Within DD-r2SCANH with spin-orbit coupling, monoclinic N8 P2 Th2 Ti1 Zn1 (C2) is found to have a calculated band-gap energy of 2.78 eV.

Pb2AlCl7 (Pmn21) was studied in HSE06, where its calculated band-gap energy equals 4.82 eV.

AlO(OH) (Pmn21) was studied in HSE06, where its calculated band-gap energy equals 7.86 eV.

tetragonal Bi2 Cs2 Li1 Y1 (P-4m2) (start: HSE06) was studied in GW (G₀W₀@HSE06), where its calculated band-gap energy equals 2.25 eV.